First-principles data

PtAgSbS₃ (P2₁2₁2₁) by r2SCAN+rVV10 => net magnetization 0.0 μB per atom
Ga₃Pt₈Pr₃ (C2/m) by DFT (r2SCAN) (remark: 4f moments left out) => net magnetization 0.0 μB per atom
In₂CuPSe₂ (I4̄m2) by r2SCAN+rVV10 => net magnetization 0.0 μB per atom
Ca₇Sb₃O₂ (I4/mmm) by vdW-DF-cx => net magnetization 0.0 μB per atom
Bi₂Rh (P2₁/c) by r2SCAN+rVV10 => net magnetization 0.0 μB per atom
Sc₁₀Ge₃As₃ (P6̄2m) by DFT (r2SCAN) => net magnetization 0.0 μB per atom
Rb3SbO3 (P213) by r2SCAN+rVV10 => net magnetization 0.0 μB per atom
SnYGe (Cmcm) by r2SCAN+rVV10 => net magnetization 0.0 μB per atom
GaSbO₃ (P2₁/c) by hybrid DFT (HSE06) => net magnetization 0.0 μB per atom
NaInS2 (I-42d) by r2SCAN+rVV10 => net magnetization 0.0 μB per atom
NbHf₂C₃ (Immm) by DFT (r2SCAN) => net magnetization 0.0 μB per atom
InNi₂Er₂ (P4/mbm) by DFT (r2SCAN) (remark: 4f moments left out) => net magnetization 0.0 μB per atom
Pd₅Se₄ (I4/m) by DFT (r2SCAN) => net magnetization 0.0 μB per atom
Cu₂CaSi₂ (I4/mmm) by DFT-PBEsol => net magnetization 0.0 μB per atom
ZrNa₂S₃ (C2/m) by DFT (r2SCAN) => net magnetization 0.0 μB per atom
In₂Pd₂Ba (P4/nmm) by DFT (r2SCAN) => net magnetization 0.0 μB per atom